DFT results

compound	space group	functional	remark	formation energy referenced to the P3m1 phases of GaAl2P3 and InAl2P3 [meV atom⁻¹]
Al4GaInP6	P3m1, no. 156	GFN1-xTB (tight binding)	doubtful: the cell and its end members may not have kept one structure	-17.03